Computed values

1. an As dangling bond (backed by one Al, one Ga and one In) with added NH2 near the interface of Al2O3 on As-terminated In0.5Ga0.5As(001), 0.8 Å into the In0.5Ga0.5As from interface 2, the lower As-terminated (001) face of In0.5Ga0.5As against Al2O3: HISS (remark: one site in one model; the carrier is trapped on other atoms nearby; the site was built around H, so may be tight; a lower structure may be missing; the passivant also bonds to other atoms; not checked against measurements) binding energy (positive if bound) relative to a free NH2 radical (charge 0 before and after) 3.02 eV